Computed values

formula & system & method & remark & outward E$_{kin}$ of SiCl$_{2}$ after escape (estimate for 8.587 eV recoil) [eV] \\
\hline
Cl-passivated 2×1 Si(100) surface with each dimer atom capped by a single Cl & recoil ejection of SiCl from the surface, kicked group SiCl, all atoms together (3 Si-Si bonds to the surface, Si height 1.94 Å below the highest atom), launched at 50° to the outward surface normal, azimuth random among open directions, cell area 1.18 nm², 0 K & r²SCAN molecular dynamics & not checked against measurements; may be off, as the trajectory didn't conserve energy well & 0.01 \\